We ran DFT (PBE) on the (110) surface of HfTiGe2Si2 (F222) (4.3 Å film) and found that its work function is 4.3 eV.